Simulation summary

| Crystal | Space group | Case | Functional | Average volume per atom [A^3/atom] |
|---|---|---|---|---|
| La₂SrBaN₂O₂ | R3m, #160 | R3m order with 30% unlike pairs | r2SCAN meta-GGA | 19.3 |
| Fe₂Nb₂Sc₂SiGe₃ | Cm, #8 | -1.5% biaxial strain in the (100) plane | r2SCAN meta-GGA | 15.5 |